Simulation summary

ZnTiMo(PO4)3 (R3c)
functional: r2SCAN+U
E_above_hull: 40 meV atom⁻¹
theoretical density: 3.64 g/cc

C6H12Cl6N8O2P6 (P-1)
functional: r2SCAN+rVV10
effective mass of holes in a direction inclined at 13° to [111]: 8.2 m₀
effective mass of holes in a direction inclined at 7° to [11−1]: 26 m₀
effective mass of holes in a direction inclined at 12° to [1−10]: 35 m₀

NH4Cl·NH3 (Pca21)
functional: r2SCAN+rVV10
electron density-of-states effective mass: 0.54 m₀
electron effective density of states (Nc) at 300 K: 9.9e+18 per cm³
splitting between the lowest and second-lowest conduction bands: 1.52 eV
valence-band hole effective mass: 20 m₀
density of states effective mass of holes: 24 m₀
VB effective density of states at 300 K: 2.9e+21 per cm³

CsLa3CBr6 (C2/m)
functional: r2SCAN+rVV10
volume: 33.3 Å^3/atom

Sr2UF8 (C2/m)
functional: r2SCAN+U
mean Bader charge on strontium atoms: 1.74 e
mean Bader charge on uranium atoms: 2.91 e
mean Bader charge on fluorine atoms: -0.80 e

LaY4Rh5 (P4/mmm)
functional: DFT (r2SCAN)
La-site Vzz: -10.0 ×10²¹ V/m²
lanthanum electric field gradient (EFG) asymmetry parameter: 0.00
magnitude of e²qQ/h at the La site: 49.8 MHz
maximum lanthanum nuclear quadrupole resonance (NQR) frequency: 10.7 MHz

LaCoAs2 (Cmmm)
functional: DFT (r2SCAN)
DOS(EF): 0.45 per eV per atom

Sc3MgIn (Cmcm)
functional: DFT (r2SCAN)
mean Bader charge on scandium atoms: 0.96 e
mean Bader charge on magnesium atoms: 0.35 e
mean Bader charge on indium atoms: -2.77 e

Hf3ZrO8 (P-1)
functional: DFT (r2SCAN)
hole effective mass along [001]: 1.5 m₀
effective hole mass along a direction 2 degrees from the crystallographic b axis: 2.2 m₀
mh* (⊥ bc plane): 16 m₀

Sc3IrGe3 (Pnma)
functional: DFT (r2SCAN)
avg. Bader vol. (Sc): 11.7 Å³
avg. Bader vol. (Ir): 25.1 Å³
avg. Bader vol. (Ge): 21.9 Å³

Pt2VAl (P4/mmm)
functional: DFT (r2SCAN)
avg. Bader vol. (Pt): 21.3 Å³
avg. Bader vol. (V): 10.6 Å³
avg. Bader vol. (Al): 4.6 Å³

Rh2InGa2 (P4/mbm)
functional: DFT (r2SCAN)
free-carrier plasma energy without interband screening: 4.85 eV
minimum unscreened ħω_p over polarizations: 3.71 eV
lowest plasmon frequency: 15.40 eV
solar absorptance αs (opaque): 45 %
visible light transmittance of a 10 nm film: 28 %
hyperbolic spectral bandwidth Δ(ħω): 0.00 eV

Ag2CuAlTe4 (I-4)
functional: r2SCAN+rVV10
mean interband ε″ (800–2500 nm): 13

RhZnGa (Pmmm)
functional: DFT (r2SCAN)
Ga-site Vzz: 17.4 ×10²¹ V/m²
gallium electric field gradient (EFG) asymmetry parameter: 0.67
magnitude of e²qQ/h at the Ga site: 71.8 MHz
maximum gallium nuclear quadrupole resonance (NQR) frequency: 38.5 MHz

Y3Co2Cu (P4/mmm)
functional: r2SCAN+SOC
Co orbital magnetic moment (spin quantization axis along c): 0.052 μ_B
mL(Co) with spins along the a direction: 0.053 μ_B

AgCrZrS4 (Cm)
functional: DFT (r2SCAN)
magnetization M: 0.00 μB/atom

RbHgV2Br8 (C2/m)
functional: r2SCAN+U+rVV10 shifted to the HSE06 gap
n(589 nm, E nearly ⊥ ac): 1.81
refractive index nearly perpendicular to (100) at a wavelength of 589 nm: 1.81
refractive index n for 589 nm light polarised at 5° to the c axis: 2.02

HfTi2Rh3 (P4/mmm)
functional: DFT (r2SCAN)
Hf 5d projected DOS at the Fermi level (states/eV per Hf atom): 0.90
Ti 3d projected DOS at the Fermi level (states/eV per Ti atom): 0.89
Rh 4d projected DOS at the Fermi level (states/eV per Rh atom): 0.47

Mg2Zn2In3 (Cmmm)
functional: DFT (r2SCAN)
Zn 3d projected DOS at the Fermi level (states/eV per Zn atom): 0.007
In 5s projected DOS at the Fermi level (states/eV per In atom): 0.12
In 5p projected DOS at the Fermi level (states/eV per In atom): 0.34

SrBi2Cu2O4Se2 (I4/mmm)
functional: r2SCAN+rVV10
enthalpy of formation: -1.22 eV atom⁻¹

Ba4Am3O10 (I4/mmm)
functional: DFT (r2SCAN)
volume: 17.6 Å^3/atom

K2BaPbBi2 (Pmc21)
functional: r2SCAN+rVV10 shifted to the HSE06 gap
long-wavelength index of refraction: 3.75
ion-clamped dielectric constant: 14.1
refractive index at 589 nm: 3.61
double refraction at long wavelengths: 0.370
Δn at 589 nm: 0.126
E_onset (direct absorption, α = 1/μm): 0.68 eV

La2RhIrGe4 (Amm2)
functional: DFT (r2SCAN)
imaginary part of the interband dielectric function at 3 eV: 9.8
imaginary part of the interband dielectric function at 5 eV: 9.3

MnSnMoO6 (P42nm)
functional: r2SCAN+U shifted to the HSE06 gap
theoretical absorption onset relative to the band gap: 0.14 eV
E_onset (direct absorption, α = 10/μm): 2.17 eV
α at 589 nm (direct transitions only): 6.6 per μm
η_max of an ideal 0.5 μm thick solar cell (direct transitions only): 24.1 %

CsNa2InBr6 (R3)
functional: hybrid DFT (HSE06)
theoretical energy band gap: 3.76 eV

Sc2ZrSe4 (C2/m)
functional: DFT (r2SCAN)
magnitude of e²qQ/h at the Zr site: 39.7 MHz
maximum zirconium nuclear quadrupole resonance (NQR) frequency: 11.6 MHz

Ba3MnTa4O15 (P4/mbm)
functional: r2SCAN+U
Mn-site Vzz: 2.59 ×10²¹ V/m²
manganese electric field gradient (EFG) asymmetry parameter: 0.05
magnitude of e²qQ/h at the Mn site: 20.7 MHz
maximum manganese nuclear quadrupole resonance (NQR) frequency: 6.20 MHz
Ta-site Vzz: 6.19 ×10²¹ V/m²
tantalum electric field gradient (EFG) asymmetry parameter: 0.49

Au7ZnAl2 (I4/mmm)
functional: DFT (r2SCAN)
magnitude of e²qQ/h at the Al site: 2.20 MHz
maximum aluminum nuclear quadrupole resonance (NQR) frequency: 0.661 MHz

Ca2PdAl7 (P-4m2)
functional: DFT (r2SCAN)
Ca-site Vzz: 0.84 ×10²¹ V/m²
calcium electric field gradient (EFG) asymmetry parameter: 0.63
magnitude of e²qQ/h at the Ca site: 0.827 MHz
maximum calcium nuclear quadrupole resonance (NQR) frequency: 0.170 MHz
Pd-site Vzz: -3.19 ×10²¹ V/m²
palladium electric field gradient (EFG) asymmetry parameter: 0.00

Ca2MnZrO6 (P21/c)
functional: r2SCAN+U
Ca-site Vzz: -2.19 ×10²¹ V/m²
calcium electric field gradient (EFG) asymmetry parameter: 0.26
magnitude of e²qQ/h at the Ca site: 2.16 MHz
maximum calcium nuclear quadrupole resonance (NQR) frequency: 0.460 MHz
Mn-site Vzz: 0.31 ×10²¹ V/m²
manganese electric field gradient (EFG) asymmetry parameter: 0.96

LiCuNiF6 (P4_2nm)
functional: r2SCAN+U
Li-site Vzz: 0.042 ×10²¹ V/m²
lithium electric field gradient (EFG) asymmetry parameter: 0.76
magnitude of e²qQ/h at the Li site: 0.041 MHz
maximum lithium nuclear quadrupole resonance (NQR) frequency: 0.022 MHz
Cu-site Vzz: 0.48 ×10²¹ V/m²
copper electric field gradient (EFG) asymmetry parameter: 0.81

Sc4RhZn2In (R-3m)
functional: DFT (r2SCAN)
K0: 92 GPa